Simulation summary

TaNb2N3 (P31m)
functional: vdW-DF2
volume: 14.0 Å³/atom

SrMg3Cu2 (P6/mmm)
functional: rev-vdW-DF2
volume: 22.0 Å³/atom

MgSn4Se5 (R-3m)
functional: LDA
volume: 24.8 Å³/atom

MgTiPt6 (P4/mmm)
functional: HSE06
volume: 14.9 Å³/atom

Ag2AlBO4 (I-4)
functional: HSE06
volume: 10.9 Å³/atom

MnFe2Zn4 (R-3m)
functional: PBEsol
volume: 12.3 Å³/atom

Rb2CuF5 (P4/mmm)
functional: HSE06
remark: not the ground state
volume: 19.0 Å³/atom

SrPb5Te6 (C2/m), ε_biax = +1.5% in the (010) plane
functional: PBEsol
volume: 34.6 Å³/atom

Rb2H2Se (C2/c)
functional: LDA
volume: 23.4 Å³/atom

Nb2WVC4 (Cm)
functional: PET-OMat-S (machine-learned potential)
volume: 10.8 Å³/atom

BaNi2Cd (R-3m)
functional: r2SCAN
volume: 22.9 Å³/atom

MnRh2Al3 (P4/mmm), ε_biax = +0.75% in the (001) plane
functional: HISS
volume: 13.8 Å³/atom

Na2BaS2 (I4/mmm)
functional: r²SCAN0
volume: 24.5 Å³/atom

CsRb5Au2Br4 (C2/m), ε_biax = -1% in the (001) plane
functional: PBEsol
volume: 40.9 Å³/atom

BaCu2Ga (R-3m)
functional: SevenNet-l3i5 (machine-learned potential)
volume: 23.1 Å³/atom

AlSnSeS (Ima2)
functional: AM05
volume: 24.6 Å³/atom